Computed values

[an optimally tuned hybrid (PBE-based)] Mg2GaSbN4 (Pmn21, #31): tuned fraction of short-range exact exchange = 22.4 %, Wannier function spread (tuning orbital) = 1.36 Å²
[Meep, on r2SCAN] Sc3Ir2 (P-3m1, #164): polarization extinction ratio (PER) of the wire grid at 193 nm = 15.9 dB, wire-grid polarizer transmittance at 193 nm = 31 %
[r2SCAN, with independent particles] Hf3Sn (P63/mmc, #194): thin-film extinction coefficient (k) at λ = 365 nm = 2.48, film RI at 365 nm = 2.56
[HSE06] K2LiNbSe4 (Fddd, #70): theoretical minimum vertical gap between the valence and conduction bands = 2.56 eV
[Boltzmann equation in r2SCAN] GaAlO2 (R-3m, #166): off-diagonal share of the lattice thermal conductivity at 300 K from r2SCAN Boltzmann transport = 0.00 %, mean relative phonon linewidth at 300 K (r2SCAN) = 1.1 %
[r2SCAN+rVV10] KSn3As3 (Pnma, #62): average volume per atom = 29.0 Å³/atom
[Boltzmann equation in r2SCAN+rVV10] Y5AuTe4 (I4/m, #87) (remark: without scattering by electrons; metallic, and in good metals electrons carry most of the heat; the lattice part leaves out scattering by electrons, so may be too high): lattice thermal conductivity anisotropy ratio κ_max/κ_min at 300 K (BTE, r2SCAN) = 1.75, κ_lat along the lowest-conductivity axis (T = 300 K, BTE, r²SCAN) = 7.84 W/(m K), mean phonon thermal conductivity κph at 300 K calculated using r2SCAN with van der Waals corrections = 9.81 W/(m K)
[derived from AMSET without the carriers' screening of phonons (r2SCAN's bands fitted to HSE06's, with spin-orbit coupling), and from the phonons' Boltzmann equation (r2SCAN+rVV10)] ZnGaPS (R3m, #160): peak p-type ZT at 600 K with the lattice thermal conductivity scaled from 300 K = 0.061
[r2SCAN] MnFe4 (Fmmm, #69), (110)-oriented surface: surface energy γ = 2.27 J m⁻²
[PBEsol] Zn2BeO3 (Imm2, #44), temperature: 300: lattice thermal conductivity κl parallel to c at T = 300 K from Boltzmann transport calculations with the PBEsol functional = 21.13 W/(m K)
[r2SCAN+rVV10] CuAlTeSe (Cc, #9): incompressibility = 66 GPa
[LDA] YAl2Si2 (P-3m1, #164): TD-DFT reflectivity R at λ = 58.4 nm = 1.7 %, TD-DFT reflectivity R at λ = 30.4 nm = 0.63 %, inverse absorption coefficient α⁻¹ at 58.4 nm from time-dependent density functional theory = 159.9 nm, inverse absorption coefficient α⁻¹ at 30.4 nm from time-dependent density functional theory = 43.5 nm